## CoRh₂SeS₃ (space group R3̄m, #166)
HSE results
remark: doubtful: it includes the strain energy of another functional's geometry
mixing energy relative to CoRh₂S₄ and CoRh₂Se₄ in the Fd3̄m structure: 4.282 meV/atom

## V₆Cr₅In (space group Immm, #71)
HSE results
atomic volume: 13 A^3/atom

## Fr2AgGaF6 (space group Fm-3m), neutral F vacancy, 30-atom cell
r²SCAN results
net magnetic moment of the simulation cell (spin only): 0.926 μB
max. atomic spin moment ms: 0.245 μB

## YCu₃O₄ (space group Pm3̄n, #223), neutral interstitial O (Oᵢ), 32-atom simulation cell, with respect to the elemental phases
MS0 results
remark: doubtful: it includes the strain energy of another functional's geometry
ΔEf: 1.1 eV